DFT results

compound  system  method  remark  quadrupole coupling C_Q of ¹⁷O [MHz]  field-gradient asymmetry η
a-InGaZnO (In:Ga:Zn = 5:1:3)  O atom (bonded to 2 In, 1 Ga and 1 Zn; 3.35 Å from the defect) at interstitial H (charge -1; as H on metal; nearest metals Zn at 1.7 Å, In at 1.9 Å, Zn at 2.6 Å, In at 3.2 Å and In at 3.3 Å)  r²SCAN  such values missed their lab check; a learned potential made the glass; usually not the lowest form at this charge; includes a lasting rearrangement of the glass  3.51  0.30